- intermetallic RuAl [Pm-3m], freestanding (110) thin film (t = 2.95 nm), thickness: 14 atomic layers, top-side adsorbate: ordered H at 7.9 atoms/nm², temperature: 300 K, transport direction: [001]: RPBE on rescaled r2SCAN geometries (remark: not checked against measurements; a slightly lower magnetic state may exist) ballistic conductance per width (Fermi level shifted by -0.2 eV) 45.5 G₀/nm, ballistic conductance per width (Fermi level shifted by -0.1 eV) 45.0 G₀/nm, ballistic conductance per width (Fermi level shifted by +0.1 eV) 40.4 G₀/nm, ballistic conductance per width (Fermi level shifted by +0.2 eV) 36.2 G₀/nm
- Ru [P6₃/mmc], freestanding (11-20) thin film (t = 0.68 nm), 5 monolayers, 300 K, transport along [1-100]: r²SCAN (remark: not checked against measurements; magnetic here, unlike the bulk, perhaps spuriously; functionals differ widely on its moments) ballistic conductance per width (Fermi level shifted by -0.2 eV) 6.48 G₀/nm, ballistic conductance per width (Fermi level shifted by -0.1 eV) 5.93 G₀/nm, ballistic conductance per width (Fermi level shifted by +0.1 eV) 6.86 G₀/nm, ballistic conductance per width (Fermi level shifted by +0.2 eV) 8.23 G₀/nm
- titanium silicide TiSi [Pnma], freestanding (001) thin film (t = 0.5 nm), atomic layers: 8, termination: Si/Ti on both faces, cut 1.13 Å above the next Si/Ti layer, temperature: 300 K, transport direction: [010]: r²SCAN (remark: not checked against measurements) ballistic conductance per width 4.78 G₀/nm, ballistic conductance per cross-sectional area 0.742 ×10¹⁵ S/m², ratio to the bulk's ballistic conductance per area 2.95, ratio to the bulk's conductivity (at the same constant relaxation time) 2.77
- Rh [Fm-3m], free-standing 1.1 nm thick (111) film, 5 atomic layers, with 8 N atoms/nm² adsorbed in an ordered layer on the top face, 300 K, current along [1-21]: RPBE on rescaled r2SCAN geometries (remark: not checked against measurements; functionals differ widely on its moments) ballistic conductance per width (Fermi level shifted by -0.2 eV) 21.4 G₀/nm, ballistic conductance per width (Fermi level shifted by -0.1 eV) 23.1 G₀/nm, ballistic conductance per width (Fermi level shifted by +0.1 eV) 20.7 G₀/nm, ballistic conductance per width (Fermi level shifted by +0.2 eV) 20.2 G₀/nm
- cobalt silicide CoSi₂ [Fm-3m], freestanding (100) thin film (t = 3.1 nm), 23 atomic layers thick, Si-terminated top and bottom, current in the [011] direction at 300 K: PBEsol on rescaled r2SCAN geometries (remark: not checked against measurements) ballistic conductance per width (Fermi level shifted by -0.2 eV) 35.2 G₀/nm, ballistic conductance per width (Fermi level shifted by -0.1 eV) 33.0 G₀/nm, ballistic conductance per width (Fermi level shifted by +0.1 eV) 30.0 G₀/nm, ballistic conductance per width (Fermi level shifted by +0.2 eV) 27.3 G₀/nm
- intermetallic CuAl₂ [I4/mcm], freestanding (110) thin film (t = 0.99 nm), 9-layer slab, Al-terminated on both sides, outermost Al–Al interlayer spacing 1.35 Å before relaxation, ordered H adlayer on the top surface at 4.9 atoms/nm², transport along [001] at 300 K: r²SCAN (remark: not checked against measurements) ballistic conductance per width (Fermi level shifted by -0.2 eV) 7.87 G₀/nm, ballistic conductance per width (Fermi level shifted by -0.1 eV) 8.59 G₀/nm, ballistic conductance per width (Fermi level shifted by +0.1 eV) 7.16 G₀/nm, ballistic conductance per width (Fermi level shifted by +0.2 eV) 6.08 G₀/nm
- tungsten silicide WSi₂ [I4/mmm], freestanding (001) thin film (t = 1.95 nm), 15-atomic-layer slab, both surfaces Si-terminated, unrelaxed spacing of 1.29 Å to the subsurface W layer, T = 300 K, transport along [010]: PBEsol + non-self-consistent spin-orbit coupling on rescaled r2SCAN geometries (remark: not checked against measurements) ballistic conductance per width 6.03 G₀/nm, ballistic conductance per cross-sectional area 0.240 ×10¹⁵ S/m², ratio to the bulk's ballistic conductance per area 1.83, ratio to the bulk's conductivity (at the same constant relaxation time) 1.25
- molybdenum silicide Mo₃Si [Pm-3n], freestanding (110) thin film (t = 0.78 nm), 9 atomic layers thick, Si-terminated top and bottom, current in the [1-10] direction at 300 K: r²SCAN (remark: not checked against measurements) ballistic conductance per width (Fermi level shifted by -0.2 eV) 5.04 G₀/nm, ballistic conductance per width (Fermi level shifted by -0.1 eV) 5.54 G₀/nm, ballistic conductance per width (Fermi level shifted by +0.1 eV) 3.88 G₀/nm, ballistic conductance per width (Fermi level shifted by +0.2 eV) 4.25 G₀/nm
- Ta [Im-3m], freestanding (111) thin film (t = 0.48 nm), 5 monolayers, 300 K, transport along [10-1]: PBEsol + non-self-consistent spin-orbit coupling on rescaled r2SCAN geometries (remark: not checked against measurements; functionals differ widely on its moments) ballistic conductance per width (Fermi level shifted by -0.2 eV) 4.20 G₀/nm, ballistic conductance per width (Fermi level shifted by -0.1 eV) 3.89 G₀/nm, ballistic conductance per width (Fermi level shifted by +0.1 eV) 4.80 G₀/nm, ballistic conductance per width (Fermi level shifted by +0.2 eV) 4.88 G₀/nm
- molybdenum phosphide MoP [P-6m2], freestanding (0001) thin film (t = 2.39 nm), 15 atomic layers thick, Mo-terminated top and bottom, current in the [1-100] direction at 300 K: PBEsol on rescaled r2SCAN geometries (remark: not checked against measurements) ballistic conductance per width 19.7 G₀/nm, ballistic conductance per cross-sectional area 0.643 ×10¹⁵ S/m², ratio to the bulk's ballistic conductance per area 1.04, ratio to the bulk's conductivity (at the same constant relaxation time) 0.676
- molybdenum silicide MoSi₂ [I4/mmm], freestanding (110) thin film (t = 1.13 nm), thickness: 5 atomic layers, top-side adsorbate: ordered O at 5.6 atoms/nm², temperature: 300 K, transport direction: [1-1-1]: PBEsol on rescaled r2SCAN geometries (remark: not checked against measurements) ballistic conductance per width 4.23 G₀/nm, ballistic conductance per cross-sectional area 0.290 ×10¹⁵ S/m², ratio to the bulk's ballistic conductance per area 1.86, ratio to the bulk's conductivity (at the same constant relaxation time) 1.09, ratio to the clean film's ballistic conductance (along the same crystal direction) 0.847
- Mo [Im-3m], free-standing 0.73 nm thick (111) film, 8 atomic layers, with 5.8 H atoms/nm² adsorbed in an ordered layer on the top face, 300 K, current along [1-21]: RPBE on rescaled r2SCAN geometries (remark: not checked against measurements) ballistic conductance per width (Fermi level shifted by -0.2 eV) 5.91 G₀/nm, ballistic conductance per width (Fermi level shifted by -0.1 eV) 5.64 G₀/nm, ballistic conductance per width (Fermi level shifted by +0.1 eV) 5.17 G₀/nm, ballistic conductance per width (Fermi level shifted by +0.2 eV) 4.25 G₀/nm
- nickel silicide NiSi [Pnma], freestanding (100) thin film (t = 0.77 nm), 12 atomic planes, both sides ending in Si 0.87 Å above the adjacent Ni plane as cut, ordered N overlayer adsorbed on the upper side at 5.4 atoms nm⁻², current in the [010] direction at 300 K: RPBE on rescaled r2SCAN geometries (remark: not checked against measurements; partly reconstructed from the ideal cut) ballistic conductance per width (Fermi level shifted by -0.2 eV) 5.68 G₀/nm, ballistic conductance per width (Fermi level shifted by -0.1 eV) 5.15 G₀/nm, ballistic conductance per width (Fermi level shifted by +0.1 eV) 7.08 G₀/nm, ballistic conductance per width (Fermi level shifted by +0.2 eV) 6.79 G₀/nm
- intermetallic NiAl [Pm-3m], freestanding (100) thin film (t = 1.29 nm), 9 atomic planes, Al termination on each side, ordered H adsorption on the top surface at 6.1 atoms nm⁻², [011] transport at 300 K: RPBE on rescaled r2SCAN geometries (remark: not checked against measurements) ballistic conductance per width (Fermi level shifted by -0.2 eV) 15.1 G₀/nm, ballistic conductance per width (Fermi level shifted by -0.1 eV) 15.2 G₀/nm, ballistic conductance per width (Fermi level shifted by +0.1 eV) 14.6 G₀/nm, ballistic conductance per width (Fermi level shifted by +0.2 eV) 14.2 G₀/nm
- TiSi2 [Cmcm], free-standing 0.46 nm thick (110) film, 8 atomic layers, both faces Si-terminated and cut 0.40 Å above the next Si layer, 300 K, current along [001]: PBEsol on rescaled r2SCAN geometries (remark: not checked against measurements) ballistic conductance per width 4.51 G₀/nm, ballistic conductance per cross-sectional area 0.772 ×10¹⁵ S/m², ratio to the bulk's ballistic conductance per area 2.01, ratio to the bulk's conductivity (at the same constant relaxation time) 1.39
- Pt [Fm-3m], freestanding (111) thin film (t = 0.23 nm), 1 monolayer, 300 K, transport along [1-21]: PBEsol (remark: not checked against measurements) ballistic conductance per width 7.39 G₀/nm, ballistic conductance per cross-sectional area 2.53 ×10¹⁵ S/m², ratio to the bulk's ballistic conductance per area 1.17, ratio to the bulk's conductivity (at the same constant relaxation time) 1.75